Calculated properties

[GGA-PBE] MnFeB8 (P2/m) (remark: doubtful): density of states within about 0.2 eV of the Fermi energy = 0.190 states/eV per atom, spin polarization ratio near the Fermi energy = -12.38 %
[r²SCAN] PtRu2 (C2/m), applied [001]–[010] shear of +4.5%: density of states within about 0.2 eV of the Fermi energy = 0.914 states/eV per atom, strain energy = 12.10 meV per atom, shearing stress (τ) = 6.103 GPa
[PBE+D3(BJ)] AlB3N3P (P3m1), at 1 GPa: density of states within about 0.2 eV of the Fermi energy = 0.090 states/eV per atom
[PBE+D3(BJ)] MoSnS3Se (P3m1): density of states within about 0.2 eV of the Fermi energy = 0.290 states/eV per atom
[GGA-PBE] ZnPb3 (P63/mmc): density of states within about 0.2 eV of the Fermi energy = 0.484 states/eV per atom, energy relative to the Fm-3m phase = -1.76 meV per atom
[GGA-PBE] Co2ZnGe (Fm-3m): density of states within about 0.2 eV of the Fermi energy = 0.691 states/eV per atom, Fermi velocity averaged over the Fermi surface = 2.470 10⁵ m/s
[GGA-PBE] TaLaTe (P4/nmm), under 2 GPa pressure: density of states within about 0.2 eV of the Fermi energy = 1.550 states/eV per atom
[SCAN] PtTiSi2 (Pmmm): density of states within about 0.2 eV of the Fermi energy = 0.510 states/eV per atom, Fermi velocity averaged over the Fermi surface = 4.888 10⁵ m/s
[GGA-PBEsol] Li2Si (R-3m), -2% uniaxial strain parallel to [0001]: density of states within about 0.2 eV of the Fermi energy = 0.189 states/eV per atom, strain energy = 2.080 meV per atom, uniaxial stress (+ tensile, − compressive) = -2.117 GPa
[WC] C15 yttrium dialuminide, under 0.5 GPa pressure: density of states within about 0.2 eV of the Fermi energy = 0.618 states/eV per atom
[GGA-PBE] NiCoTa2Si2 (R3m), applied [11-20]–[1-100] shear of +2.25%: density of states within about 0.2 eV of the Fermi energy = 0.506 states/eV per atom
[LAK] InCoF4 (P-43m) (remark: doubtful): density of states within about 0.2 eV of the Fermi energy = 0.191 states/eV per atom, spin polarization ratio near the Fermi energy = -53.66 %
[GFN1-xTB (tight binding)] SnSi7 (P3m1): density of states within about 0.2 eV of the Fermi energy = 0.088 states/eV per atom
[GGA-PBEsol] NbC (niobium(IV) carbide) (P63/mmc), fixed NbN cell: density of states within about 0.2 eV of the Fermi energy = 0.560 states/eV per atom, Fermi velocity averaged over the Fermi surface = 4.263 10⁵ m/s
[GGA-PBE] NiCoTiSi2 (I-4m2): density of states within about 0.2 eV of the Fermi energy = 0.787 states/eV per atom
[GGA-PBE] TaScGe4 (F222), +0.8% uniaxial strain parallel to [100]: density of states within about 0.2 eV of the Fermi energy = 0.353 states/eV per atom, strain energy = 0.682 meV per atom, uniaxial stress (+ tensile, − compressive) = 1.589 GPa